First-principles data

[DFT-PBEsol] MgMn2SSe2 (space group Imm2) (remark: not the ground state): ΔHf = -0.59 eV/atom
[DFT (r2SCAN)] Ge2SnS3 (space group P-3m1): ΔHf = -0.22 eV/atom
[hybrid DFT (HSE06)] strontium calcium copper arsenide (SrCaCu2As2) (space group P-3m1) (remark: doubtful: it includes the strain energy of another functional's geometry): ΔHf = -0.95 eV/atom
[PBEsol+DMFT] NbW4S9Te (space group R3m): maximum long-time d-shell magnetic moment in the paramagnetic phase = 0.200 Bohr magnetons, largest equal-time local magnetic moment of any d shell = 1.689 Bohr magnetons, m*/m_band = 1.099
[PBEsol+U] calcium difluoride (space group P42/mnm): orientationally averaged effective hole mass (harmonic average) = 4.556 m_e
[hybrid DFT (HSE06)] MoCr4Ga (space group F-43m): volume = 12.4 Å3/atom
[GLLB-SC] magnesium tin chloride (MgSnCl6) (space group R-3): orientationally averaged effective hole mass (harmonic average) = 1.219 m_e
[DFT (r2SCAN)] lanthanum rhodium germanide (LaRh6Ge4) (space group P-6m2): ΔHf = -0.79 eV/atom
[HSEsol] lanthanum yttrium indium oxide (La2Y2In2O) (space group I4/mmm): volume = 26.6 Å3/atom
[DFT (r2SCAN)] CsPdO6Cl (space group P312): Hill shear modulus = 27.61 GPa, VRH Young's modulus = 72.36 GPa, single-crystal elastic constant C11 = 167.8 GPa, single-crystal elastic constant C12 = 74.55 GPa, single-crystal elastic constant C13 = 20.10 GPa
[revM06] potassium indium bismuth iodide (K2InBiI6) (space group R3): calculated minimum direct band gap = 3.314 eV
[hybrid DFT (HSE06)] V-Ni compound VNi5 (space group C2/m), fixed TiNi5 cell: calculated electronic band gap = 0.00 eV